At the PBEsol level, Ni3Pt3Fe2 [P4mm] ((001) biaxial strain, ε = +1.5%) shows an out-of-plane strain normal to (001) of -1.931 %.
According to PBE, Cs2BrI [P4/mmm] ((001) biaxial strain, ε = -1.5%) has an out-of-plane strain normal to (001) of 0.620 %.
According to PBEsol, RuO2 [P4_2/mnm] ((001) biaxial strain, ε = -1.2%) has an out-of-plane strain normal to (001) of 0.887 %.
According to PBEsol, Ca4PSbO [I4mm] (+0.8% biaxial strain in the (001) plane) has an out-of-plane strain normal to (001) of -0.472 %.
At the PBE level, SnSrO3 [P4/mbm] ((001) biaxial strain, ε = -2.25%) shows an out-of-plane strain normal to (001) of 1.702 %.
At the PBEsol level, ZnPd2Ti [P4/mmm] ((001) biaxial strain, ε = +2%) shows an out-of-plane strain normal to (001) of -1.624 %.
At the PBEsol level, RbH8InN4 [P4/n] ((001) biaxial strain, ε = -0.75%) shows an out-of-plane strain normal to (001) of 0.578 %.
According to r2SCAN, IrLaSi3 [I4mm] ((001) biaxial strain, ε = -2%) has an out-of-plane strain normal to (001) of 1.440 %.
At the PBE level, Ba2TiSnO6 [P4/mmm] (-1% biaxial strain in the (001) plane) shows an out-of-plane strain normal to (001) of 0.733 %.
According to r2SCAN, Al9CuAg2 [P4/mmm] ((001) biaxial strain, ε = +2.4%) has an out-of-plane strain normal to (001) of -1.788 %.
According to PBE, InAlBi2 [P-4m2] (+1.6% biaxial strain in the (001) plane) has an out-of-plane strain normal to (001) of -1.706 %.
According to PBE, ZnCd2MgSe4 [I-4] ((001) biaxial strain, ε = +2.4%) has an out-of-plane strain normal to (001) of -3.185 %.
At the PBEsol level, HgCs2GeBr6 [P4/mmm] ((001) biaxial strain, ε = -1%) shows an out-of-plane strain normal to (001) of 0.753 %.
At the PBEsol level, MnIr [P4/mmm] ((001) biaxial strain, ε = -1.2%) shows an out-of-plane strain normal to (001) of 0.995 %.
According to PBE, HfSnSi2O8 [I-4m2] (-3.6% biaxial strain in the (001) plane) has an out-of-plane strain normal to (001) of 2.665 %.
According to PBEsol, NiPdFe6 [P4/mmm] ((001) biaxial strain, ε = -3%) has an out-of-plane strain normal to (001) of 5.829 %.
At the PBE level, LiNa4F5 [I4/mmm] ((001) biaxial strain, ε = -2%) shows an out-of-plane strain normal to (001) of 1.105 %.
According to PBE, NiPtCo2Fe2 [P4mm] ((001) biaxial strain, ε = +3.6%) has an out-of-plane strain normal to (001) of -4.870 %.
At the PBE level, MnBaSb2 [I4/mmm] ((001) biaxial strain, ε = -1.2%) (remark: not the ground state) shows an out-of-plane strain normal to (001) of 1.305 %.
At the PBEsol level, CuAu-ordered Ga2AsSb [P-4m2] ((001) biaxial strain, ε = +2%) shows an out-of-plane strain normal to (001) of -1.967 %.
At the PBE level, Ti3HfN4 [P4/mmm] ((001) biaxial strain, ε = -0.5%) shows an out-of-plane strain normal to (001) of 0.218 %.
According to PBEsol, NiPdFe2 [P4/mmm] ((001) biaxial strain, ε = +1.5%) has an out-of-plane strain normal to (001) of -1.465 %.
According to PBE, CdZn3S2Te2 [P-4m2] (-1.6% biaxial strain in the (001) plane) has an out-of-plane strain normal to (001) of 1.925 %.
According to r2SCAN, Ti3PbSr2O9 [P4/mmm] ((001) biaxial strain, ε = -0.5%) has an out-of-plane strain normal to (001) of 0.344 %.
According to PBE, AgRhBaAs2 [I-4m2] ((001) biaxial strain, ε = -3%) has an out-of-plane strain normal to (001) of 5.321 %.
At the PBE level, HP3-SiS2 ((001) biaxial strain, ε = -0.8%) shows an out-of-plane strain normal to (001) of 0.797 %.
At the PBEsol level, Mg4ZnO5 [I4/m] (+2% biaxial strain in the (001) plane) shows an out-of-plane strain normal to (001) of -1.367 %.
At the PBEsol level, SnHfSr2O6 [I4/m] ((001) biaxial strain, ε = -1%) shows an out-of-plane strain normal to (001) of 0.617 %.
At the PBE level, Al2GaMn2Ge [P4mm] ((001) biaxial strain, ε = -0.8%) shows an out-of-plane strain normal to (001) of 0.419 %.
According to PBEsol, Ga2NiPt [P4/mmm] ((001) biaxial strain, ε = +2.4%) has an out-of-plane strain normal to (001) of -3.779 %.
At the r2SCAN level, RuHfBa2O6 [P4/mmm] ((001) biaxial strain, ε = +0.8%) (remark: not the ground state) shows an out-of-plane strain normal to (001) of -0.603 %.
According to r2SCAN, α-WB [I41/amd] (+0.8% biaxial strain in the (001) plane) has an out-of-plane strain normal to (001) of -0.612 %.